DFT results

[B3LYP-D4/C-PCM] aqueous SnF3-OSn(OH)3 + F⁻ reaction (Sn–O cleavage, SnO2 cluster model), 3 further explicit waters, etchant at 1 mol/L, a path on which the metal first binds the new group (remark: this method missed its lab check; rough, as its top isn't a saddle; the metal has fewer neighbors than in many solids, so may react far more easily than its film; the metal may hold too few waters; ωB97M-V's barriers on metals are below measured ones; forms with a further bridge, which can be much lower, were left out): Gibbs energy change at 25 °C on going from the structure at the foot of the ωB97M-V barrier to the one at its top = 83.0 kJ mol⁻¹
[B3LYP-D4/C-PCM] the aqueous cleavage of the Si-N bond of Si(NHSiH3)(NH2)2-NH2 (a cluster model of silicon nitride) by HF with HCl, 3 further explicit waters, etchant at 1 mol/L, its parts already together, associative path (remark: this method missed its lab check; ωB97M-V's Si-N barriers are far below those from measured etch rates): Gibbs energy change at 25 °C on going from the structure at the foot of the ωB97M-V barrier to the one at its top = 27.3 kJ mol⁻¹
[B3LYP-D4/C-PCM] Ge-Ge bond cleavage in Ge(GeH3)(OH)2-GeH3 (a cluster model of germanium) by OH⁻ in aqueous solution, 4 further explicit waters, etchant at 1 mol/L, associative path (remark: this method missed its lab check; ωB97M-V's barriers for Ge and SiGe are far above those from measured etch rates): Gibbs energy change at 25 °C on going from the structure at the foot of the ωB97M-V barrier to the one at its top = 74.2 kJ mol⁻¹
[B3LYP-D4/C-PCM] Si–O bond-breaking reaction of the OH⁻ anion with the silylated oxide or low-κ film model cluster Si(CH2Cl)(CH3)2-OSiH3 in water, 3 further explicit waters, etchant at 1 mol/L, associative path (remark: this method missed its lab check): Gibbs energy change at 25 °C on going from the structure at the foot of the ωB97M-V barrier to the one at its top = 75.6 kJ mol⁻¹
[B3LYP-D4/C-PCM] Hf-N cleavage by aqueous HF2⁻ etchant on surface-oxidized Hf nitride (surface cluster model HfF3-NH2), 3 further explicit waters, etchant at 1 mol/L, a path on which the metal first binds the new group (remark: this method missed its lab check; the metal has fewer neighbors than in many solids, so may react far more easily than its film; the metal may hold too few waters; ωB97M-V's barriers on metals are below measured ones): Gibbs energy change at 25 °C on going from the structure at the foot of the ωB97M-V barrier to the one at its top = 51.3 kJ mol⁻¹
[B3LYP-D4/C-PCM] the aqueous cleavage of the Ge-H bond of GeH3-H by acid hydrolysis with H3O⁺, 3 further explicit waters, etchant at 1 mol/L, direct path with no adduct (remark: this method missed its lab check; ωB97M-V's barriers for Ge and SiGe are far above those from measured etch rates): Gibbs energy change at 25 °C on going from the structure at the foot of the ωB97M-V barrier to the one at its top = 144.0 kJ mol⁻¹
[B3LYP-D4/C-PCM] HF attack on a SiF3-NHBH2 cluster representing SiBN with Si–N bond rupture in aqueous medium, 3 further explicit waters, etchant at 1 mol/L, associative path (remark: this method missed its lab check; ωB97M-V's Si-N barriers are far below those from measured etch rates): Gibbs energy change at 25 °C on going from the structure at the foot of the ωB97M-V barrier to the one at its top = 46.5 kJ mol⁻¹
[B3LYP-D4/C-PCM] oxidation by aqueous HO2⁻ of the Ge–Ge bond in germanium modeled as a Ge(GeH3)(OH)F–GeH3 cluster, 3 further explicit waters, etchant at 1 mol/L, multistep oxidation (remark: this method missed its lab check; ωB97M-V's barriers for Ge and SiGe are far above those from measured etch rates): Gibbs energy change at 25 °C on going from the structure at the foot of the ωB97M-V barrier to the one at its top = 58.7 kJ mol⁻¹
[B3LYP-D4/C-PCM] aqueous cleavage of the B-O bond of BF2-OSi(OH)3 (a cluster model of borosilicate glass) by F⁻ with NH4⁺, 3 further explicit waters, etchant at 1 mol/L, its parts already together, associative path (remark: this method missed its lab check): Gibbs energy change at 25 °C on going from the structure at the foot of the ωB97M-V barrier to the one at its top = 99.3 kJ mol⁻¹
[B3LYP-D4/C-PCM] H3PO4-mediated Si–O bond cleavage of Si(OH)3-OH in water, 6 further explicit waters, etchant at 1 mol/L, associative path (remark: this method missed its lab check): Gibbs energy change at 25 °C on going from the structure at the foot of the ωB97M-V barrier to the one at its top = 54.2 kJ mol⁻¹
[B3LYP-D4/C-PCM] aqueous-phase hydrolysis of the Ge-O linkage by H3O⁺ in the Ge(OH)3-OGe(OH)3 cluster representing GeO2, 1 further explicit water, etchant at 1 mol/L, associative path (remark: this method missed its lab check; with so few waters the barrier may be far off): Gibbs energy change at 25 °C on going from the structure at the foot of the ωB97M-V barrier to the one at its top = 50.0 kJ mol⁻¹
[B3LYP-D4/C-PCM] wet-etch step in which water cleaves the Ti-O bond of Ti(OSiH3)2(OH)-OSiH3 (cluster model of Ti silicate), 3 further explicit waters, in pure water, hydrolysis (remark: this method missed its lab check; the metal has fewer neighbors than in many solids, so may react far more easily than its film; the metal may hold too few waters; ωB97M-V's barriers on metals are below measured ones; forms with a further bridge, which can be much lower, were left out): Gibbs energy change at 25 °C on going from the structure at the foot of the ωB97M-V barrier to the one at its top = 52.1 kJ mol⁻¹
[B3LYP-D4/C-PCM] HF-mediated Si–O bond hydrolysis in Si(OSiH3)3–OH (SiO2 cluster model) in water, 3 further explicit waters, etchant at 1 mol/L, associative path (remark: this method missed its lab check): Gibbs energy change at 25 °C on going from the structure at the foot of the ωB97M-V barrier to the one at its top = 91.4 kJ mol⁻¹
[B3LYP-D4/C-PCM] aqueous cleavage of the Si-O bond of Si(CH3)2-O in the ring Si(CH3)2O(SiH2O) (a cluster model of a low-k organosilicate) by HF with H3O⁺, 3 further explicit waters, etchant at 1 mol/L, its parts already together, associative path (remark: this method missed its lab check): Gibbs energy change at 25 °C on going from the structure at the foot of the ωB97M-V barrier to the one at its top = 35.9 kJ mol⁻¹
[B3LYP-D4/C-PCM] silicon native-oxide cluster Si(OSiH3)(SiH3)2-H: Si-H cleavage by aqueous OH⁻ with N(CH3)4⁺, 3 further explicit waters, etchant at 1 mol/L, its parts already together, associative path (remark: this method missed its lab check; rough, as its top isn't a saddle): Gibbs energy change at 25 °C on going from the structure at the foot of the ωB97M-V barrier to the one at its top = 35.0 kJ mol⁻¹
[B3LYP-D4/C-PCM] water attack facilitated by H3PO4(aq) on the SiN_x model cluster Si(NH2)3-N(SiH3)2 with rupture of the Si–N bond, 3 further explicit waters, etchant at 1 mol/L, associative path (remark: this method missed its lab check; probably overstates the barrier, as another protonated group would leave first; another of the molecules may react from a side branch more easily; ωB97M-V's Si-N barriers are far below those from measured etch rates): Gibbs energy change at 25 °C on going from the structure at the foot of the ωB97M-V barrier to the one at its top = 52.9 kJ mol⁻¹